crystal & symmetry & system & functional & remark & result \\
\hline
triclinic zinc metatitanate (ZnTiO$_3$) & P$\bar{1}$ & (010) surface plane, 9.7 Å film & DFT (PBEsol) & - & electron affinity (EA) 3.92 eV \\
orthorhombic Ga$_2$AlP$_2$Sb & Imm2 & (100) surface plane, 8.0 Å film & r2SCAN meta-GGA & - & calculated minimum vertical band gap 1.610 eV \\
monoclinic MgZrNb$_2$O$_8$ & P2 & neutral Nb vacancy defect (site 2 of 2), 48-atom cell & r2SCAN+D3(BJ) & - & cell spin magnetic moment 5 μB; largest local spin magnetic moment μ$_{spin}$ 1.251 μB \\
AlB2-type zirconium diboride & - & Au substituting for Zr, 1 in 8 & r2SCAN+SOC & - & electronic density of states near the Fermi level (within about 0.4 eV) 0.158 states/eV per atom \\
orthorhombic Pd$_4$Ni$_2$Ge$_2$Si & Amm2 & Ir substituting for Pd (site 1 of 3), 1 in 16 & r2SCAN+rVV10+SOC & - & electronic density of states near the Fermi level (within about 0.4 eV) 0.303 states/eV per atom \\
IrCuZnGa & - & slab model of the (100) surface, about 10 Å thick, with Ag for the outermost Cu & HSE06 hybrid DFT & doubtful & electronic density of states near the Fermi level (within about 0.2 eV) 0.257 states/eV per atom \\
trigonal disodium hexafluorozirconate (Na$_2$ZrF$_6$) & P$\bar{3}$1m & - & DFT (PBEsol) & - & calculated largest energy gap near the Fermi level 7.136 eV; calculated HOMO-LUMO gap 7.136 eV \\
monoclinic Nb$_{11}$Mo & C2/m & neutral Nb vacancy defect (site 2 of 5), 36-atom cell, Mo-rich & HSE06 hybrid DFT & doubtful: it includes the strain energy of another functional's geometry & formation energy 3.29 eV \\
orthorhombic K$_2$Pd$_2$CoS$_4$ & Fmmm & (110) surface plane, 7.9 Å film & HISS & - & largest local spin magnetic moment μ$_{spin}$ 2.034 μB \\
Sn3Ge5Se8 & Cm & - & rev-vdW-DF2 & - & cell volume per atom 25.0 Å³ per atom \\
monoclinic gadolinium pyrosilicate (Gd$_2$Si$_2$O$_7$) & P2$_1$/c & neutral O vacancy defect (site 3 of 4), 44-atom cell, from the pure elements & r2SCAN meta-GGA & - & formation energy 6.35 eV \\
triclinic K$_2$PbSSe & P$\bar{1}$ & As substituting for Se, 1 in 6 & HSE06 hybrid DFT & - & lattice parameter along the a axis 4.362 Å; b-axis lattice constant 9.129 Å; unit-cell parameter c 9.573 Å; average distance from the dopant site to its 2 nearest neighbors 2.807 Å; atomic volume change ΔΩ/Ω$_0$ -0.018 % \\
tetragonal LaRhNiSnAs & P4/nmm & (100) surface plane, 12.8 Å film & optPBE-vdW & - & electron work function 4.05 eV \\
tetragonal TaNbSn$_4$ & I4/mcm & Pb substituting for Sn, 1 in 16 & r2SCAN meta-GGA & - & energy of substitution 0.42 eV \\
tetragonal LaRh$_4$Sn$_6$ & I$\bar{4}$2m & Pb substituting for Sn (site 1 of 2), 1 in 18 & rev-vdW-DF2 & - & electronic density of states near the Fermi level (within about 0.4 eV) 0.451 states/eV per atom \\
orthorhombic MgCoCrS$_4$ & Imma & Bi substituting for S (next to 2 Co, 1 Cr and 1 Mg), 1 in 16 & HSE06 hybrid DFT & - & energy of substitution 2.99 eV \\
rhombohedral Ag$_3$SbSe$_3$Te & R3m & - & N12-SX & - & calculated energy band gap 1.55 eV \\
PtPd9Zn2 & P4/mmm & Ag substituting for Pd (site 1 of 4), 1 in 36 & HSE06 hybrid DFT & - & electronic density of states near the Fermi level (within about 0.4 eV) 0.723 states/eV per atom \\
trigonal In$_2$BAs$_3$ & P3m1 & Cd substituting for In (site 4 of 4), 1 in 16 & AM05 & - & calculated HOMO-LUMO gap 0.000 eV \\
tetragonal Sc$_4$PtIn$_3$ & P4/mmm & (110) surface plane, 4.6 Å film & MACE-MPA-0 (machine-learned potential) & - & surface energy 0.93 J/m^2 \\
tetragonal CaPdPtGe$_2$ & I$\bar{4}$m2 & - & DFT (PBEsol) & - & lowest zone-center optical phonon frequency (negative if imaginary) 57.16 cm^-1 \\
monoclinic MgZn$_5$S$_3$Se$_3$ & Cm & neutral Se vacancy defect (site 1 of 3), 36-atom cell & PBEsol+U & - & calculated largest energy gap near the Fermi level 1.856 eV; calculated HOMO-LUMO gap 1.856 eV \\
NaReO4 & I41/a & - & r2SCAN meta-GGA & - & calculated energy band gap 3.85 eV \\
Hf3Fe4In & C2/m & - & r2SCAN meta-GGA & - & cell volume per atom 15.0 Å³ per atom \\